[HSE06] TiP₂O₆F₂ in P-3: calculated band gap = 5.0 eV
[r2SCAN] NpPdSr₂O₆ in C2/m: calculated band gap = 1.2 eV
[HSE06] Co₄MgO₈ in C2/m: calculated band gap = 2.5 eV
[r2SCAN+rVV10] FrRbVS3 in C2/m: calculated band gap = 0.9 eV
[HSE06] Bi₃RbO₄Br₂ in Amm2: calculated band gap = 3.3 eV
[HSE06] KRb₃Cs₂Cl₆ in C2/m: calculated band gap = 6.3 eV
[HSE06] Mn₆O₇F₅ in P1: calculated band gap = 3.0 eV
[HSE06] In₂Ba₅As₆ in Pbam: calculated band gap = 0.6 eV
[GW (G0W0 from HSE06)] Ge₂As₂Te₅ in P-3m1: calculated band gap = 0.5 eV
[HSE06] Cd2FeI6 in C2/m: calculated band gap = 2.9 eV
[HSE06] CoTeO₃ (cobalt(II) tellurite) in Pnma: calculated band gap = 3.9 eV
[HSE06] C₂₀H₂₈MnNa₂O₂₆ in C2/m: calculated band gap = 2.6 eV
[HSE06] Al₂SrSiO₃N₂ in P2₁2₁2₁: calculated band gap = 5.3 eV
[HSE06] Tl2ReI4Cl2 in C2/m: calculated band gap = 1.9 eV
[r2SCAN] Rb3NpF8 in I4/mmm: calculated band gap = 0.9 eV
[r2SCAN] RuTaLiSi in F-43m: calculated band gap = 0.7 eV